Simulation summary

Formula	Symmetry	Case	Theory	Remark	Result	observed
lithium cobalt titanium oxide Li₂CoTiO₄	C2/m, monoclinic	(010)-oriented surface, film thickness 7.4 Å	HSE06 hybrid DFT	-	largest spin moment on one atom 2.591 μB	-
B1 niobium carbide (001)	-	film thickness 9.0 Å	DFT (PBE)	-	surface energy 1.4 J/m2	NbC (Fm-3m): mean surface energy = 2.35 J/m²
ordered Ga₀.₅Al₀.₅Sb₀.₇₅As₀.₂₅	Fmm2, orthorhombic	-	DFT (PBE)	doubtful: the gap is so narrow that the bands may be inverted	electron effective mass 0.11 m_e	-
tantalum tungsten molybdenum sulfide TaWMoS₆	Cm, monoclinic	isolated sheet, N = 2 layers	DFT-LDA	-	density of states within about 0.2 eV of the Fermi level 0.360 states/eV per atom	-